Task: estimate the r2SCAN+rVV10 result for yttrium oxyfluoride (01-12) (R-3m)/iron(110) (Im-3m) (remark: an idealized interface; this method failed its lab check).
Answer: clamped-ion interfacial 1/C -1.0 m²/F and EOT increase with ions held fixed -0.3 Å

Task: estimate the r2SCAN+rVV10 result for Cmc21 Si2N2O(110) on I4/mmm WSi2(001) (remark: an idealized interface; this method failed its lab check).
Answer: clamped-ion interfacial 1/C 0.0 m²/F and EOT increase with ions held fixed 0.0 Å

Task: estimate the r2SCAN+rVV10 result for alumina(100) (C2/m)/ruthenium(10-10) (P6_3/mmc) (remark: an idealized interface; this method failed its lab check).
Answer: clamped-ion interfacial 1/C -0.1 m²/F and EOT increase with ions held fixed -0.1 Å

Task: estimate the r2SCAN+rVV10 result for alumina(100) (C2/m)/tungsten mononitride (10-10) (P-6m2) (remark: an idealized interface; this method failed its lab check).
Answer: clamped-ion interfacial 1/C 0.8 m²/F and EOT increase with ions held fixed 0.3 Å

Q: What does r2SCAN+rVV10 give for lanthanum oxybromide (001) (P4/nmm)/tungsten disilicide (101) (I4/mmm) (remark: an idealized interface; this method failed its lab check)?
A: The clamped-ion interfacial 1/C is 6.9 m²/F and the EOT increase with ions held fixed is 2.4 Å.

Q: What does r2SCAN+rVV10 give for calcium fluoride (110) (Fm-3m)/iridium oxide (100) (P4_2/mnm) (remark: an idealized interface; this method failed its lab check)?
A: The clamped-ion interfacial 1/C is 5.7 m²/F and the EOT increase with ions held fixed is 2.0 Å.

Task: estimate the r2SCAN+rVV10 result for SiC2N4(111) (Pn-3m) (distorted by relaxation)/tungsten disulfide monolayer (remark: carriers leaked into the film; an idealized interface; this method failed its lab check).
Answer: clamped-ion interfacial 1/C 0.9 m²/F and EOT increase with ions held fixed 0.3 Å

Task: estimate the r2SCAN+rVV10 result for HZO(110) (P-1)/titanium(10-10) (P6_3/mmc), which rearranged (remark: an idealized interface; this method failed its lab check).
Answer: clamped-ion interfacial 1/C -1.4 m²/F and EOT increase with ions held fixed -0.5 Å

Task: estimate the r2SCAN+rVV10 result for zirconia(110) (Fm-3m) (distorted by relaxation)/titanium nitride (100) (Fm-3m) (remark: an idealized interface; this method failed its lab check).
Answer: clamped-ion interfacial 1/C 1.3 m²/F and EOT increase with ions held fixed 0.5 Å

Q: What does r2SCAN+rVV10 give for boron nitride (110) (F-43m)/iridium oxide (100) (P4_2/mnm) (remark: an idealized interface; this method failed its lab check)?
A: The clamped-ion interfacial 1/C is -1.8 m²/F and the EOT increase with ions held fixed is -0.6 Å.

Task: estimate the r2SCAN+rVV10 result for zirconia(101) (P4_2/nmc)/tungsten mononitride (0001) (P-6m2) (remark: an idealized interface; this method failed its lab check).
Answer: clamped-ion interfacial 1/C -1.3 m²/F and EOT increase with ions held fixed -0.5 Å

Task: estimate the r2SCAN+rVV10 result for amorphous Ge3N4 on Ge(001), slab 1 of 3 (remark: an idealized interface; not checked against measurements).
Answer: clamped-ion interfacial 1/C 1.1 m²/F and EOT increase with ions held fixed 0.4 Å

Q: What does r2SCAN+rVV10 give for lanthanum oxyfluoride (001) (P4/nmm)/titanium aluminide (110) (P4/mmm) (remark: an idealized interface; this method failed its lab check)?
A: The clamped-ion interfacial 1/C is -0.7 m²/F and the EOT increase with ions held fixed is -0.3 Å.

Q: What does r2SCAN+rVV10 give for strontium hafnate (010) (Pnma)/tungsten carbide (10-10) (P-6m2) (remark: an idealized interface; this method failed its lab check)?
A: The clamped-ion interfacial 1/C is -0.8 m²/F and the EOT increase with ions held fixed is -0.3 Å.

Q: What does r2SCAN+rVV10 give for AlGaN2(010) (Pmc2_1)/tungsten disilicide (001) (I4/mmm) (remark: an idealized interface; this method failed its lab check)?
A: The clamped-ion interfacial 1/C is 0.7 m²/F and the EOT increase with ions held fixed is 0.2 Å.

Task: estimate the r2SCAN+rVV10 result for lanthanum aluminate (10-14) (R-3c) (distorted by relaxation)/molybdenum(110) (Im-3m) (remark: an idealized interface; this method failed its lab check).
Answer: clamped-ion interfacial 1/C -1.3 m²/F and EOT increase with ions held fixed -0.4 Å